First-principles data

| Crystal | Space group | System | Functional | Remark | Result |
|---|---|---|---|---|---|
| surface reaction CH3O_ads → CH3_ads + O_ads on CoAl(110), Al/Co termination | - | - | rev-vdW-DF2 | not checked against measurements | reaction energy (each species adsorbed separately) -0.64 eV |
| CrB4 | Pnnm | r2SCAN structure, axes c < a < b | r2SCAN + Boltzmann transport with a constant mean free path | not checked against measurements | transverse orbital magnetoresistance Δρ/ρ (averaged over three axes, with field times mean free path at 100 T nm) 1.8 %; transverse orbital magnetoresistance Δρ/ρ (averaged over three axes, with field times mean free path at 1000 T nm) 67 %; longitudinal orbital magnetoresistance Δρ/ρ (averaged over three axes, with field times mean free path at 100 T nm) 0.88 %; longitudinal orbital magnetoresistance Δρ/ρ (averaged over three axes, with field times mean free path at 1000 T nm) 17 % |
| Ga2O3 in the amorphous state | - | O atom (bonded to 3 Ga; 3.30 Å from the defect) at an O vacancy (charge +2; the missing O was bonded to 3 Ga; nearest metals Ga at 2.2 Å, Ga at 2.3 Å, Ga at 2.7 Å, Ga at 3.3 Å and Ga at 3.8 Å) | HSE06 on r2SCAN geometries | such values missed their lab check; a learned potential made the glass | quadrupole coupling C_Q of ¹⁷O 5.74 MHz |
| sinoite (Si2N2O) | - | substitutional B on the Si site (BSi), charge 0, spin 1/2, about C1 symmetry, nucleus: N with 1 B at 1.70 Å and 2 Si at 1.79 to 1.81 Å, with the most spin | PBEsol on HSE06 geometries | - | isotropic ¹⁴N hyperfine coupling a 14.4 MHz; axial ¹⁴N hyperfine coupling b (A∥ = a + 2b) 24.5 MHz; quadrupole coupling eQVzz/h of ¹⁴N 1.60 MHz; net spin on the atom (in its Voronoi cell) 0.520 electrons |
| the gas-phase dissociative ionization e⁻ + GaMe(Me-amd) → GaMe⁺ + Me-amd + 2 e⁻ | - | Me-amd: N,N'-dimethylacetamidinato | r2SCAN-D4//ωB97X-D3(BJ) | not checked against measurements | thermochemical threshold energy at 0 K 10.07 eV |
| low-density a-InGaZnO4 model with ρ = 5.53 g·cm⁻³ | - | O atom (bonded to 2 In and 1 Zn at 1.88 to 2.13 Å), defect-free, quenched sample 8 | r2SCAN with semicore states | such values missed their lab check; a learned potential made the glass | quadrupole coupling C_Q of ¹⁷O 5.15 MHz |
| amorphous SiCN:H dielectric whose H atomic fraction is 39% (represented by Si36N22C28H54) | - | one H2 molecule, at one cell's bottleneck, in a ring of 13 Si, 10 C and 3 N atoms, centred 1.99 Å from the nearest atom of the undisturbed glass, closest contact H to H 2.13 Å | PBE0-D3(BJ) on r2SCAN+rVV10 geometries | not checked against measurements; the glass is a bond-switching model | barrier to permeation (highest point of the easiest path through the glass, relative to the free gas) 0.15 eV; barrier to diffusion (highest point of the easiest path through the glass, relative to the lowest site) 0.31 eV |
| loss of one Cl atom from adsorbed AlCl3 to the Rh(211) surface, leaving AlCl2* and Cl* | - | - | rev-vdW-DF2 | this method missed its lab check; it probably has a faster way to split | activation barrier from the adsorbed reactant 0.02 eV; energy of the transition state relative to the gas-phase reactant -3.02 eV |
| single adatom of Mo on Ta(110) with one quarter of its top-layer sites taken by Au | - | - | transition-state theory on r2SCAN+rVV10 | not checked against measurements; the added element's arrangement is assumed; the prefactor is assumed, and may be tenfold off | rate per path of exchange with a surface atom (25 °C) 1e-06 s⁻¹; rate per path of exchange with a surface atom (100 °C) 0.0060 s⁻¹; rate per path of exchange with a surface atom (250 °C) 120 s⁻¹; rate per path of exchange with a surface atom (400 °C) 30000 s⁻¹ |
| Ta(NH2)Br5 adsorbed on N-terminated ε-TaN(10-11) | - | - | optB88-vdW//rev-vdW-DF2 | the same calculation in rev-vdW-DF2 missed its lab check; some starts fell apart, so it may be short-lived | formation energy (against Ta(s), HBr(g), NH3(g) and H2(g)) -8.48 eV |
| gaseous RuFCl2 | - | name: dichlorofluororuthenium | PBE0-D3(BJ)//ωB97X-D3(BJ) | not checked against measurements | vertical ionization energy 9.89 eV; vertical electron affinity 2.74 eV; adiabatic electron affinity 3.33 eV; anion vertical detachment energy 3.99 eV |
| Cu2O(100) with 5.6 bridging OH per nm² (a model of copper's native oxide) | - | reaction Hf(MeCp)2Me(OMe) → Hf(MeCp)2(OMe)* + Me* (Hf(MeCp)2Me(OMe) = methoxo(methyl)bis(methylcyclopentadienyl)hafnium), 1.43 nm² cell | HSE06-D3(BJ)//r2SCAN+rVV10 | not checked against measurements | reaction energy (from the separated reactants to the adsorbed products) -1.52 eV |